[LAK on r2SCAN geometries] amorphous InGaZnO4 of low density (5.53 g/cm³), O atom (bonded to 2 In, 1 Ga and 1 Zn at 1.85 to 2.32 Å), defect-free, quenched sample 5 (remark: such values missed their lab check; a learned potential made the glass; the sign means little, as η is near 1): C_Q (e²qQ/h) of ¹⁷O = 2.23 MHz